Calculated properties

Q: What does LDA give for PdIrAl4 (P4/mmm, tetragonal) (remark: doubtful: it includes the strain energy of another functional's geometry)?
A: The formation enthalpy is -0.55 eV atom⁻¹.

Task: estimate the vdW-DF2 result for MgZnSe2 (P3m1, trigonal).
Answer: softest optical mode frequency at q = 0 (negative if unstable) 68.73 1/cm

Task: estimate the PBEsol result for tetragonal lithium metaborate (remark: without LO-TO splitting).
Answer: maximum zone-center phonon frequency (no LO-TO splitting) 956 1/cm

Q: What does PBE give for W5Ge3 (P63/mcm, hexagonal)?
A: The formation enthalpy is 0.31 eV atom⁻¹.

Task: estimate the PBEsol result for VAsH (Cmmm) (remark: not the ground state).
Answer: volume per atom 11.9 Å³ per atom

Task: estimate the r²SCAN+rVV10 result for a sheet of AlN (+1.6% biaxial strain in its plane).
Answer: E_vac − E_VBM 5.56 eV

Task: estimate the PBE result for CaFeH3 (Pm-3m, cubic).
Answer: formation enthalpy -0.38 eV atom⁻¹

Q: What does GFN1-xTB (tight binding) give for GeSi2N4 (Imma, orthorhombic) (+1.6% biaxial strain in (001), no Poisson relaxation)?
A: The strain energy is 7.441 meV/atom and the average in-plane normal stress (+ tensile, − compressive) is 7.589 GPa.

In the lab, TiO2 (rutile, P42/mnm) shows a bulk modulus of 222 GPa (K' fixed at 4, high-pressure X-ray diffraction).
Task: estimate the PET-OMAD-S+D3(BJ) (machine-learned potential) result for titanium dioxide (P42/mnm, tetragonal) (same cell size and shape as SnO2).
Answer: B0 99 GPa

Task: estimate the PET-OMat-S (machine-learned potential) result for Pt3NiGe2Si2 (Pm, monoclinic) (+1.5% isotropic strain within the (001) plane).
Answer: strain energy 4.610 meV/atom and average in-plane normal stress (+ tensile, − compressive) 3.130 GPa

Q: What does r²SCAN+D3(BJ)-ATM give for Sn4S3Se5 (Cm, monoclinic) (remark: doubtful)?
A: The direction-averaged hole mass mh (harmonic mean) is 0.864 m_0.

Task: estimate the SevenNet-l3i5 (machine-learned potential) result for Ga3AlN4 (Pm, monoclinic).
Answer: volume per atom 11.4 Å³ per atom